Q: What does ωB97M-V//ωB97X-D3(BJ) give for the removal of one sulfur atom from an isolated WOS2 molecule to leave WOS (remark: not checked against measurements; a ground state's spin is unsure; spin-contaminated)?
A: The energy required to break the bond at T = 0 K is 4.52 eV.

Q: What does PBE0-D3(BJ)//ωB97X-D3(BJ) give for the removal of one hydrogen atom from an isolated BHCl2 molecule to leave BCl2 (remark: not checked against measurements)?
A: The energy required to break the bond at T = 0 K is 4.27 eV.

Task: estimate the PBE0-D3(BJ)//ωB97X-D3(BJ) result for the gas-phase dissociation Zr(tBu)Cl3 → ZrCl3 + tBu (remark: not checked against measurements).
Answer: energy required to break the bond at T = 0 K 2.53 eV

Q: What does CCSD(T)//ωB97X-D3(BJ) give for the removal of one bromine atom from an isolated RuOBr molecule to leave RuO (remark: not checked against measurements; some of this molecule's thresholds have a large triples correction; a ground state's spin is unsure)?
A: The energy required to break the bond at T = 0 K is 3.09 eV.

Task: estimate the PBE0-D3(BJ)//ωB97X-D3(BJ) result for the removal of one oxygen atom from an isolated VO(NH2) molecule to leave V(NH2) (remark: not checked against measurements).
Answer: energy required to break the bond at T = 0 K 5.97 eV

Q: What does ωB97M-V//ωB97X-D3(BJ) give for the gas-phase dissociation TiCl3(OiPr) → TiCl2(OiPr) + Cl (remark: not checked against measurements)?
A: The energy required to break the bond at T = 0 K is 3.82 eV.

Task: estimate the B2GP-PLYP-D3(BJ)//ωB97X-D3(BJ) result for the gas-phase dissociation TeH(vinyl) → Te(vinyl) + H (remark: not checked against measurements).
Answer: energy required to break the bond at T = 0 K 2.58 eV

Task: estimate the ωB97M-V//ωB97X-D3(BJ) result for the gas-phase dissociation BMe2(OCH2CF3) → BMe(OCH2CF3) + CH3 (remark: not checked against measurements).
Answer: energy required to break the bond at T = 0 K 4.51 eV

Task: estimate the B2GP-PLYP-D3(BJ)//ωB97X-D3(BJ) result for the gas-phase dissociation SiH3(OSiMe3) → SiH2(OSiMe3) + H (remark: not checked against measurements).
Answer: energy required to break the bond at T = 0 K 3.85 eV

Task: estimate the CCSD(T)//ωB97X-D3(BJ) result for the dissociation of gaseous Lu(OH)3 into Lu(OH)2 and OH (remark: not checked against measurements).
Answer: energy required to break the bond at T = 0 K 5.17 eV

Task: estimate the B2GP-PLYP-D3(BJ)//ωB97X-D3(BJ) result for the gas-phase dissociation BMe2(PH3) → BMe2 + PH3 (remark: not checked against measurements).
Answer: energy required to break the bond at T = 0 K 0.90 eV

Task: estimate the CCSD(T)//ωB97X-D3(BJ) result for the removal of one chlorine atom from an isolated NbCl5 molecule to leave NbCl4 (remark: not checked against measurements).
Answer: energy required to break the bond at T = 0 K 2.88 eV

Q: What does CCSD(T)//ωB97X-D3(BJ) give for the gas-phase dissociation CH2BrI → CHBrI + H (remark: not checked against measurements)?
A: The energy required to break the bond at T = 0 K is 4.10 eV.

Q: What does r2SCAN-D4//ωB97X-D3(BJ) give for the gas-phase dissociation SnMe2Et → SnMe2 + C2H5 (remark: not checked against measurements)?
A: The energy required to break the bond at T = 0 K is 1.40 eV.

Q: What does B2GP-PLYP-D3(BJ)//ωB97X-D3(BJ) give for the gas-phase dissociation i-C3F7OCH3 → CF3CF(O)CF3 + CH3 (parent molecule: heptafluoroisopropyl methyl ether) (remark: not checked against measurements)?
A: The energy required to break the bond at T = 0 K is 3.68 eV.

Q: What does r2SCAN-D4//ωB97X-D3(BJ) give for the removal of one fluorine atom from an isolated BF2Cl molecule to leave BFCl (remark: not checked against measurements)?
A: The energy required to break the bond at T = 0 K is 7.05 eV.